Computed values

- FeNiB2 (Pmn21), (010) surface, 10.4 Å film: DFT-r2SCAN (remark: doubtful) density of states within about 0.2 eV of the Fermi level 0.552 states/eV per atom